r²SCAN predicts that Ti8ON3 [C2/m] has a shear modulus of 83 GPa and a Young's modulus of 217 GPa.

r²SCAN gives WTi2O6 [P42/mnm] a shear modulus of 105 GPa and a Young's modulus of 275 GPa.

r2SCAN+rVV10 gives Zr3Hf2N4 [C2/m] a shear modulus of 121 GPa and a Young's modulus of 309 GPa.

r²SCAN gives Sn2Au3Cs2 [P21/c] a shear modulus of 8 GPa and a Young's modulus of 22 GPa.

r2SCAN+rVV10 predicts that Cr3Nb3N [Fd-3m] has a shear modulus of 121 GPa and a Young's modulus of 309 GPa.

r²SCAN gives Sc2GeSe [R-3m] a shear modulus of 50 GPa and a Young's modulus of 125 GPa.

r²SCAN predicts that Pd3IrLa2Ge4 [P-4m2] has a shear modulus of 38 GPa and a Young's modulus of 104 GPa.

r²SCAN predicts that Tl3RbO5 [Pnma] has a shear modulus of 24 GPa and a Young's modulus of 63 GPa.